| compound | space group | theory | static powder d_eff [pm/V] | maximum static SHG coefficient for parallel polarizations [pm/V] |
|---|---|---|---|---|
| MgSn2F6 | No. 31 | r2SCAN, static, by perturbation theory | 0.67 | 1.23 |